Computed values

With hybrid DFT (HSE06), we obtain for the Mn_Li defect in LiNbO3-type LiTaO₃ (remark: this charge state isn't settled) a Mn–O nearest-neighbour bond length for charge +3 of 1.91 Å, an off-center displacement of Mn (charge state +3) of 0.30 Å, a Mn–O nearest-neighbour bond length for charge +2 of 1.93 Å, an off-center displacement of Mn (charge state +2) of 0.20 Å, a Mn–O nearest-neighbour bond length for charge +1 of 2.07 Å and an off-center displacement of Mn (charge state +1) of 0.06 Å. Calculations on Mn on Zr's site in Pb2ZrTiO6 (R3m) with DD-RSH-CAM yield a Mn–O nearest-neighbour bond length for charge +3 of 1.79 Å, an off-center displacement of Mn (charge state +3) of 0.34 Å, a Mn–O nearest-neighbour bond length for charge 0 of 1.82 Å, an off-center displacement of Mn (charge state 0) of 0.23 Å, a Mn–O nearest-neighbour bond length for charge -1 of 1.89 Å and an off-center displacement of Mn (charge state -1) of 0.21 Å. Calculations on the Mn_Si defect in zircon-type ZrSiO₄ with hybrid DFT (HSE06) yield a Mn–O nearest-neighbour bond length for charge +2 of 1.61 Å, an off-center displacement of Mn (charge state +2) of 0.00 Å, a Mn–O nearest-neighbour bond length for charge +1 of 1.66 Å, an off-center displacement of Mn (charge state +1) of 0.00 Å, a Mn–O nearest-neighbour bond length for charge 0 of 1.73 Å and an off-center displacement of Mn (charge state 0) of 0.00 Å. Calculations on the Mn_W defect in WO₃ (P2₁/c, #14) with DFT (r2SCAN) yield a Mn–O nearest-neighbour bond length for charge -2 of 1.77 Å, an off-center displacement of Mn (charge state -2) of 0.07 Å, a Mn–O nearest-neighbour bond length for charge -4 of 1.78 Å and an off-center displacement of Mn (charge state -4) of 0.10 Å.